Calculated properties

1. surface of amorphous HfO2, initially clean, on which O atoms at an areal density of 5.0 nm⁻² have each been replaced with 2 Cl, reaction O(surface) + 2 HCl(g) → 2 Cl(surface) + H2O(g), surface area of 1.20 nm² per cell: r²SCAN+rVV10 (remark: not checked against measurements; a rebuilt layer, which a real surface needn't reach; one patch of a glass that a learned potential made) integral reaction energy at this coverage, averaged from zero coverage -1.45 eV, mean ΔE_rxn from 2.5 nm⁻² up to this coverage -0.84 eV
2. Cu(111) + 4.6 H/nm² (adsorbed on the bare surface), reaction H(g) → H(surface), surface area of 0.66 nm² per cell: rev-vdW-DF2//r²SCAN+rVV10 (remark: r2SCAN+rVV10 missed its lab check) integral reaction energy at this coverage, averaged from zero coverage -2.64 eV
3. Al(111) + 3.6 F/nm² (adsorbed on the bare surface), reaction HF(g) → F(surface) + 1/2 H2(g), surface area of 0.83 nm² per cell: r²SCAN+rVV10 (remark: this method missed its lab check; a rebuilt layer, which a real surface needn't reach) integral reaction energy at this coverage, averaged from zero coverage -1.58 eV
4. Si0.5Ge0.5(100)-(2×1), initially with one Cl on each dimer atom, in which 3.3 Cl per nm² have been swapped for F, reaction Cl(surface) + HF(g) → F(surface) + HCl(g), surface area of 1.23 nm² per cell: HSE06//r²SCAN+rVV10 (remark: r2SCAN+rVV10 missed its lab check on metals; one random arrangement of the alloy) integral reaction energy at this coverage, averaged from zero coverage -0.19 eV, mean ΔE_rxn from 1.6 nm⁻² up to this coverage -0.19 eV
5. initially bare Ru(0001), after adsorbing 4.0 F per nm², reaction HF(g) → F(surface) + 1/2 H2(g), 0.76 nm² cell: rev-vdW-DF2//r²SCAN+rVV10 (remark: r2SCAN+rVV10 missed its lab check) integral reaction energy at this coverage, averaged from zero coverage -0.38 eV
6. wurtzite ZnO(0001), hydroxylated at 5.6 bridging OH per nm², with Br substituted for 1.8 OH per nm², reaction OH(surface) + HBr(g) → Br(surface) + H2O(g), surface area of 1.08 nm² per cell: r²SCAN+rVV10 (remark: not checked against measurements; a rebuilt layer, which a real surface needn't reach; the polar slab has an unscreened field) integral reaction energy at this coverage, averaged from zero coverage -1.38 eV, mean ΔE_rxn from 0.9 nm⁻² up to this coverage -1.32 eV
7. Ge(111) with one H on every top Ge atom after H→I exchange of 7.2 per nm², reaction H(surface) + HI(g) → I(surface) + H2(g), surface area of 1.25 nm² per cell: HSE06//r²SCAN+rVV10 (remark: r2SCAN+rVV10 missed its lab check on metals) integral reaction energy at this coverage, averaged from zero coverage -0.52 eV, mean ΔE_rxn from 4.8 nm⁻² up to this coverage -0.24 eV
8. rearranged form of bare β-Ga2O3(010), after adsorbing 7.3 HF per nm², reaction HF(g) → HF(surface, split or whole), 1.37 nm² cell: RPBE//r²SCAN+rVV10 (remark: not checked against measurements; a rebuilt layer, which a real surface needn't reach) integral reaction energy at this coverage, averaged from zero coverage -1.07 eV, mean ΔE_rxn from 5.1 nm⁻² up to this coverage -0.67 eV
9. Si(111) with one H on every top Si atom after H→F exchange of 5.2 per nm², reaction H(surface) + HF(g) → F(surface) + H2(g), surface area of 1.15 nm² per cell: r²SCAN+rVV10 (remark: this method missed its lab check on metals) integral reaction energy at this coverage, averaged from zero coverage -1.00 eV, mean ΔE_rxn from 2.6 nm⁻² up to this coverage -0.98 eV
10. F-adsorbed RuAl(110) (θ = 23.9 F/nm², initially adsorbate-free surface), reaction HF(g) → F(surface) + 1/2 H2(g), surface area of 1.00 nm² per cell: RPBE//r²SCAN+rVV10 (remark: r2SCAN+rVV10 missed its lab check; a rebuilt layer, which a real surface needn't reach; r2SCAN+rVV10's magnetism here may be an artefact) integral reaction energy at this coverage, averaged from zero coverage -0.96 eV
11. Mo(100) + 7.6 N/nm² (adsorbed on the bare surface), reaction 1/2 N2(g) → N(surface), surface area of 0.79 nm² per cell: r²SCAN+rVV10 (remark: this method missed its lab check; r2SCAN+rVV10's magnetism here may be an artefact) integral reaction energy at this coverage, averaged from zero coverage -2.22 eV, mean ΔE_rxn from 5.1 nm⁻² up to this coverage -1.20 eV
12. initially bare TiN(100), after replacing 5.6 N per nm² by 3 F each, reaction N(surface) + 3/2 F2(g) → 3 F(surface) + 1/2 N2(g), 0.71 nm² cell: rev-vdW-DF2//r²SCAN+rVV10 (remark: not checked against measurements; a rebuilt layer, which a real surface needn't reach) integral reaction energy at this coverage, averaged from zero coverage -10.48 eV
13. hydroxylated α-Al2O3(0001) (15.3 nm⁻² bridging OH) with 1.5 nm⁻² adsorbed HCl, reaction HCl(g) → HCl(surface, split or whole), surface area of 1.37 nm² per cell: RPA@PBEsol//r²SCAN+rVV10 (remark: not checked against measurements) integral reaction energy at this coverage, averaged from zero coverage -0.62 eV
14. (0001)-oriented α-quartz SiO2 with 2 Cl in place of each of 7.0 O atoms per nm² of its originally bare, siloxane-bridged surface, reaction O(surface) + 2 HCl(g) → 2 Cl(surface) + H2O(g), surface area of 1.44 nm² per cell: r²SCAN+rVV10 (remark: not checked against measurements; a rebuilt layer, which a real surface needn't reach) integral reaction energy at this coverage, averaged from zero coverage 0.13 eV, mean ΔE_rxn from 4.9 nm⁻² up to this coverage 0.61 eV
15. initially clean monoclinic ZrO2(-111) with 10.5 O atoms per nm² replaced by S, reaction O(surface) + 1/2 S2(g) → S(surface) + 1/2 O2(g), surface area of 1.33 nm² per cell: rev-vdW-DF2//r²SCAN+rVV10 (remark: not checked against measurements; a rebuilt layer, which a real surface needn't reach) integral reaction energy at this coverage, averaged from zero coverage 2.12 eV
16. β-Si3N4(10-10) after N → 3 F substitution at 6.0 sites/nm² on the clean surface, reaction N(surface) + 3/2 F2(g) → 3 F(surface) + 1/2 N2(g), surface area of 1.32 nm² per cell: r²SCAN+rVV10 (remark: not checked against measurements; a rebuilt layer, which a real surface needn't reach) integral reaction energy at this coverage, averaged from zero coverage -12.61 eV
17. GaN (0001) face bearing NH3 on one in four first-layer Ga atoms and NH2 on all the others, once F has displaced 8.6 NH2/nm², reaction NH2(surface) + 1/2 F2(g) → F(surface) + 1/2 N2(g) + H2(g), surface area of 1.05 nm² per cell: rev-vdW-DF2//r²SCAN+rVV10 (remark: not checked against measurements; the polar slab has an unscreened field) integral reaction energy at this coverage, averaged from zero coverage -2.66 eV
18. pristine rutile TiO2(110) after substitution of 2 F for each of 7.8 O/nm², reaction O(surface) + F2(g) → 2 F(surface) + 1/2 O2(g), surface area of 1.15 nm² per cell: r²SCAN+rVV10 (remark: not checked against measurements; a rebuilt layer, which a real surface needn't reach; sensitive to the slab's thickness) integral reaction energy at this coverage, averaged from zero coverage -4.56 eV
19. S-adsorbed NiAl(110) (θ = 8.7 S/nm², initially adsorbate-free surface), reaction 1/2 S2(g) → S(surface), surface area of 0.92 nm² per cell: RPBE//r²SCAN+rVV10 (remark: r2SCAN+rVV10 missed its lab check; a rebuilt layer, which a real surface needn't reach) integral reaction energy at this coverage, averaged from zero coverage -1.62 eV, mean ΔE_rxn from 4.3 nm⁻² up to this coverage -1.28 eV
20. initially bare Ag(111), after adsorbing 4.6 Cl per nm², reaction HCl(g) → Cl(surface) + 1/2 H2(g), 0.86 nm² cell: r²SCAN+rVV10 (remark: this method missed its lab check) integral reaction energy at this coverage, averaged from zero coverage -1.07 eV
21. Ir(111) + 5.2 N/nm² (adsorbed on the bare surface), reaction NH3(g) → N(surface) + 3/2 H2(g), surface area of 0.76 nm² per cell: r²SCAN+rVV10 (remark: this method missed its lab check) integral reaction energy at this coverage, averaged from zero coverage 0.80 eV
22. Pt(111) + 7.5 O/nm² (adsorbed on the bare surface), reaction 1/2 O2(g) → O(surface), surface area of 0.80 nm² per cell: r²SCAN+rVV10 (remark: this method missed its lab check; a rebuilt layer, which a real surface needn't reach; r2SCAN+rVV10's magnetism here may be an artefact) integral reaction energy at this coverage, averaged from zero coverage -1.09 eV, mean ΔE_rxn from 5.0 nm⁻² up to this coverage -0.83 eV
23. initially bare MgO(100), after replacing 0.7 O per nm² by 2 Cl each, reaction O(surface) + 2 HCl(g) → 2 Cl(surface) + H2O(g), 1.41 nm² cell: HSE06//r²SCAN+rVV10 (remark: not checked against measurements) integral reaction energy at this coverage, averaged from zero coverage -0.77 eV
24. Ni(111) + 6.4 S/nm² (adsorbed on the bare surface), reaction S(g) → S(surface), surface area of 0.62 nm² per cell: r²SCAN+rVV10 (remark: this method missed its lab check; its electronic state is in doubt) integral reaction energy at this coverage, averaged from zero coverage -5.19 eV